Simulation summary

1. ScInWO6 (P-31c): r2SCAN shifted to the HSE06 gap refractive index at 589 nm (E ⊥ c) 2.29, refractive index at 589 nm for light polarized along c 2.17
2. Ba2SrSi6O12N2 (P-3): r2SCAN shifted to the HSE06 gap refractive index at 589 nm (E ⊥ c) 1.70, refractive index at 589 nm for light polarized along c 1.71
3. C20H12CuN2O4 (C2/c): r2SCAN+rVV10 shifted to the HSE06 gap nb(589 nm) 1.73, refractive index n at 8° from [100] (λ = 589 nm) 1.73, refractive index (589 nm, nearly ⊥ ab plane) 2.02
4. C17H19IrOS (P-1): r2SCAN+rVV10 shifted to the HSE06 gap principal refractive index at 589 nm (7° from b) 1.88, principal refractive index at 589 nm (axis close to the bc-plane normal) 1.95, n (λ = 589 nm, E at 17° to c) 2.05
5. RbSnBr2Cl (I4/mcm): r2SCAN shifted to the HSE06 gap with spin–orbit coupling refractive index at 589 nm (E ⊥ c) 2.56, refractive index at 589 nm for light polarized along c 2.40
6. CdPuCl6 (C2/m): r2SCAN+rVV10 shifted to the HSE06 gap nb(589 nm) 1.88, n (λ = 589 nm, E at 53° to c) 1.99, refractive index n at 36° from [100] (λ = 589 nm) 2.04
7. CsInSb (C2/m): r2SCAN+rVV10 shifted to the HSE06 gap principal refractive index at 589 nm (axis close to the bc-plane normal) 3.23, n (λ = 589 nm, E at 7° to c) 3.97, nb(589 nm) 4.09
8. C10H12N4O (P2/c): r2SCAN+rVV10 shifted to the HSE06 gap refractive index (589 nm, nearly ⊥ ab plane) 1.63, nb(589 nm) 2.10, refractive index n at 3° from [100] (λ = 589 nm) 3.03
9. K5CrCl8 (Cmmm): r2SCAN+U+rVV10 shifted to the HSE06 gap a-axis refractive index at 589 nm 1.58, nb(589 nm) 1.58, refractive index at 589 nm for light polarized along c 1.59
10. Rb2CuCdF6 (P4/mmm): r2SCAN shifted to the HSE06 gap refractive index at 589 nm (E ⊥ c) 1.52, refractive index at 589 nm for light polarized along c 1.48
11. Ba6Sc2Ga4O15 (P2/c): r2SCAN shifted to the HSE06 gap refractive index n at 34° from [100] (λ = 589 nm) 1.92, nb(589 nm) 1.93, n (λ = 589 nm, E at 32° to c) 1.95
12. K3Cu3Ta2Se8 (C2/c): r2SCAN+rVV10 shifted to the HSE06 gap refractive index (589 nm, nearly ⊥ ab plane) 2.45, refractive index n at 7° from [100] (λ = 589 nm) 2.59, nb(589 nm) 2.65
13. Mn2OF3 (Imma): r2SCAN+U shifted to the HSE06 gap a-axis refractive index at 589 nm 3.33, nb(589 nm) 2.58, refractive index at 589 nm for light polarized along c 3.98
14. NaTl2PaTe4 (P2/m): r2SCAN+rVV10 shifted to the HSE06 gap refractive index n at 33° from [100] (λ = 589 nm) 3.25, nb(589 nm) 3.80, n (λ = 589 nm, E at 15° to c) 3.93
15. Be2(BO3)I (R-3c): r2SCAN shifted to the HSE06 gap with spin–orbit coupling refractive index at 589 nm (E ⊥ c) 1.76, refractive index at 589 nm for light polarized along c 1.91
16. CrSnF4 (C2/c): r2SCAN+U shifted to the HSE06 gap refractive index n at 17° from [100] (λ = 589 nm) 1.79, nb(589 nm) 1.79, n (λ = 589 nm, E at 55° to c) 1.81
17. Sr2HgAsP (Cmc2_1): r2SCAN+rVV10 shifted to the HSE06 gap a-axis refractive index at 589 nm 3.71, nb(589 nm) 3.57, refractive index at 589 nm for light polarized along c 3.63
18. BiAuTe2 (R-3m): r2SCAN shifted to the HSE06 gap with spin–orbit coupling refractive index at 589 nm (E ⊥ c) 4.25, refractive index at 589 nm for light polarized along c 5.72
19. CdB3O3(OH)5·H2O (P-1): r2SCAN+rVV10 shifted to the HSE06 gap n (λ = 589 nm, E at 39° to c) 1.57, n (λ = 589 nm, E at 51° to c) 1.60, principal refractive index at 589 nm (23° from b) 1.62
20. KCaCo2Cl8 (P-1): r2SCAN+U+rVV10 shifted to the HSE06 gap principal refractive index at 589 nm (20° from b) 1.39, refractive index (589 nm, nearly ⊥ ab plane) 1.55, refractive index n at 12° from [100] (λ = 589 nm) 1.76
21. CrXeF6 (P21/c): r2SCAN+U+rVV10 shifted to the HSE06 gap nb(589 nm) 1.51, refractive index n at 26° from [100] (λ = 589 nm) 1.62, n (λ = 589 nm, E at 11° to c) 1.90
22. LiTlF4 (I4_1/a): r2SCAN shifted to the HSE06 gap refractive index at 589 nm (E ⊥ c) 1.63, refractive index at 589 nm for light polarized along c 1.67
23. AgPb(BF4)F2 (P1): r2SCAN shifted to the HSE06 gap with spin–orbit coupling n (λ = 589 nm, E at 38° to c) 1.59, refractive index n at 5° from [100] (λ = 589 nm) 1.62, principal refractive index at 589 nm (11° from b) 1.64
24. CsRbTlBr3 (P21/m): r2SCAN+rVV10 shifted to the HSE06 gap nb(589 nm) 1.80, refractive index n at 37° from [100] (λ = 589 nm) 1.83, n (λ = 589 nm, E at 24° to c) 1.85
25. In2PoS4 (I4/m): r2SCAN+rVV10 shifted to the HSE06 gap refractive index at 589 nm (E ⊥ c) 3.07, refractive index at 589 nm for light polarized along c 2.58
26. C4H12CuN2O6 (C2/c): r2SCAN+rVV10 shifted to the HSE06 gap n (λ = 589 nm, E at 50° to c) 1.54, nb(589 nm) 1.64, refractive index n at 28° from [100] (λ = 589 nm) 1.66
27. K2Cu3PdF12 (C2): r2SCAN shifted to the HSE06 gap refractive index n at 14° from [100] (λ = 589 nm) 1.69, nb(589 nm) 1.77, n (λ = 589 nm, E at 45° to c) 1.96
28. C6H5N3O2 (P212121): r2SCAN+rVV10 shifted to the HSE06 gap a-axis refractive index at 589 nm 2.07, nb(589 nm) 2.73, refractive index at 589 nm for light polarized along c 2.09
29. PbPdPaSe3 (P21/m): r2SCAN+rVV10 shifted to the HSE06 gap refractive index n at 26° from [100] (λ = 589 nm) 2.82, n (λ = 589 nm, E at 17° to c) 3.09, principal refractive index at 589 nm (11° from b) 3.39
30. BaSrAl4O8 (P-31m): r2SCAN shifted to the HSE06 gap refractive index at 589 nm (E ⊥ c) 1.70, refractive index at 589 nm for light polarized along c 1.69
31. Sr2GeP2 (P2_1/c): r2SCAN+rVV10 shifted to the HSE06 gap principal refractive index at 589 nm (axis close to the bc-plane normal) 2.61, nb(589 nm) 3.37, n (λ = 589 nm, E at 6° to c) 4.34
32. Cs2CaP4O12 (I-4): r2SCAN shifted to the HSE06 gap refractive index at 589 nm (E ⊥ c) 1.58, refractive index at 589 nm for light polarized along c 1.60